{"formula": "N at the Cu(111)/Ta-terminated rock-salt TaN(111) coincidence interface", "case": "1 solute per 0.72 nm², 13:9 surface unit cell match, twist angle 13.9°, TaN strain -2.3% and -2.3%", "xc": "RPBE", "remark": "not checked against measurements; an idealized interface, with no sites tried inside the TaN; the partner has distorted", "segregation energy at the most stable site, relative to an interstitial site in bulk Cu (negative = favorable segregation) [eV]": -2.67}